| Compound | Case | Functional | Remark | C_Q(¹⁷O) [MHz] | Electric field gradient asymmetry parameter |
|---|---|---|---|---|---|
| InGaZnO4 with an amorphous structure | O atom (bonded to 1 In and 2 Ga at 1.84 to 2.22 Å), quenched structure 7, no defects | r2SCAN | such values missed their lab check; a learned potential made the glass | 5.05 | 0.64 |